Simulation summary

compound  space group  functional  ΔEf [eV/atom]
BaVN2  Cmce, orthorhombic  DFT (r2SCAN)  -1.29
MoCu4Be7  P3m1, trigonal  DFT (r2SCAN)  -0.03
Li2ZnSiO4  Pc, monoclinic  r²SCAN+rVV10  -2.53
Y2Pd2Pb  P4/mbm  DFT-PBE  -0.84